compound; symmetry; system; theory; result
La₂Cr₂CSi₂; #139; Si-site Sb, 25% Sb; DFT-r2SCAN; "lattice constant a 4.086 angstrom; unit cell dimension c 16.12 angstrom; mean dopant–neighbour distance over the 4 closest atoms 2.690 angstrom; relative change in volume per atom 1.895 %"
Li₂BaMg₂Si₂ (10-10) surface; #166; 6.5 Å film; rMS-RPBEl; density of states N(E) averaged over approximately E_F ± 0.2 eV 0.374 states/eV per atom